DFT results

CsAlH₅As₃O₁₂ [#9] / r2SCAN / formation energy -1.6 eV/atom
rock-salt LiCl / DD-r²SCANH / calculated band gap 9.8 eV; vs experiment: band gap = 9.4 eV (rock salt, mostly low-temperature values)